Simulation summary

Q: What does r2SCAN meta-GGA give for zinc indium sulfide (Zn<sub>5</sub>In<sub>2</sub>S<sub>8</sub>) in #119?
A: The maximum directional lattice thermal conductivity at room temperature from the Boltzmann transport equation with r2SCAN is 10.39 W m⁻¹ K⁻¹.

Q: What does r2SCAN meta-GGA give for magnesium mercury zinc sulfide (MgHgZn<sub>2</sub>S<sub>4</sub>) in #121?
A: The maximum directional lattice thermal conductivity at room temperature from the Boltzmann transport equation with r2SCAN is 3.92 W m⁻¹ K⁻¹.